HCl-modified monoclinic HfO2(-111) (0.8 HCl/nm², starting from the bare surface), recoil ejection of Cl from the surface, kick along the outward normal to the Cl atom, which has 3 Cl-Hf bonds to the surface and is outermost, 1.31 nm² cell at 0 K, one trajectory after a recoil of 6.194 eV / r2SCAN molecular dynamics / kinetic energy of Cl along the surface normal at t = 8.8 fs 5.64 eV / kinetic energy of Cl along the surface normal at t = 19.3 fs 4.68 eV / kinetic energy of Cl along the surface normal at t = 29.8 fs 3.94 eV / kinetic energy of Cl along the surface normal at t = 40.3 fs 3.41 eV / kinetic energy of Cl along the surface normal at t = 52.3 fs 2.99 eV